Calculated properties

Task: estimate the rev-vdW-DF2 result for tetragonal Mn2AsCl (P4mm, No. 99) (remark: not the ground state).
Answer: density 5.208 g/cm³, mean distance to the nearest neighbour 2.322 Å, lattice constant a 3.497 Å, lattice constant c 5.741 Å and mean distance from the Mn site to its 8 nearest neighbours 2.410 Å

Task: estimate the PBE result for orthorhombic Li2MnCl4 (lithium manganese chloride) (Fmmm, No. 69) (ε_biax = +3% in the (001) plane).
Answer: largest spin moment on one atom 4.398 μB, energy relative to the unstrained cell 5.109 meV/atom and mean in-plane stress, positive in tension 1.360 GPa

Q: What does HSE06@PBE give for monoclinic Cd2ZnTe3 (cadmium zinc telluride) (Cm, No. 8) (uniaxial strain ε = +0.5% along [001])?
A: The calculated band gap is 1.3 eV.

Q: What does PET-MAD-S 1.6 (machine-learned potential) give for tetragonal HfWO4 (hafnium tungsten oxide) (P4/mmm, No. 123) (ε_biax = +3% in the (110) plane)?
A: The volume is 11 Å³/atom.